Calculated properties

formula	case	method	closest O(ads)–Mo(surf) contact [angstrom]	closest C(ads)–Mo(surf) contact [angstrom]	O–C bond length in the adsorbate [angstrom]	O–H bond length in the adsorbate [angstrom]
COOH on Mo(110) with 6.2 preadsorbed O atoms per nm²	A = 1.12 nm²	rev-vdW-DF2	2.21	2.10	1.32	0.99